## Ir5Mo (space group Cmmm)
DFT-r2SCAN results
bulk modulus: 361 GPa

## Y3Pt4In2 (space group C2/m)
DFT-r2SCAN results
elastic modulus c46: 7.3 GPa

## AuPt2W (space group P4/mmm)
DFT-r2SCAN results
real part ε_1 of the complex permittivity for 633 nm light: -7.8
imaginary part of the dielectric function at 633 nm: 27

## IrMnZr2 (space group P4/mmm)
DFT-r2SCAN results
density of states at the Fermi energy including spin-orbit interaction: 0.86 per eV per atom
cohesive energy including spin-orbit coupling: 5.68 eV/atom

## CeCsF4 (space group Pnma)
r²SCAN+U results
mean Bader atomic volume of cesium: 31.9 Å³
mean Bader atomic volume of cerium: 16.9 Å³
mean Bader atomic volume of fluorine: 14.4 Å³

## FeMoRh6 (space group P4/mmm)
DFT-r2SCAN results
Bader partial charge averaged over Mo sites: 1.07 e
Bader partial charge averaged over Fe sites: 0.77 e
Bader partial charge averaged over Rh sites: -0.31 e

## Eu5HSn3 (space group I4/mcm)
DFT-r2SCAN results
bulk modulus: 37 GPa

## As2Co2O8Ra (space group R-3)
DFT-HSE06 results
calculated electronic band gap: 3.67 eV